With r²SCAN, we obtain for ordered SrTe0.5S0.5 (R-3m, no. 166) a density of 4.30 g/cm³, a decomposition energy ΔEd (compound minus competing phases) of 43 meV/atom and a cohesive energy of the solid of 4.41 eV per atom.
Calculations on LuPt (Pm-3m) with GGA-PBE yield a calculated band gap of 0.00 eV.